Compound  Space group  Case  Theory  Remark  Result
Au2 Cd1 Ge1 S4  #31  +1.6% biaxial strain in the (100) plane  PBEsol  doubtful  direction-averaged hole mass mh (harmonic mean) 0.731 m₀
BaIn2O4  R-3m  +3.6% shear strain between [1-100] and [11-20]  rev-vdW-DF2  -  strain energy Es 1.182 meV per atom; shear stress σs 0.607 GPa
C2H6Cl5TaTe  Cmc21  -  rVV10  doubtful  me* 4.52 m₀
Bi1 Nb2 Sb1 Ti2  #107  on the lattice of Hf2Ti2BiSb  TPSS  -  N(E) within ~0.2 eV of EF 0.895 states/eV per atom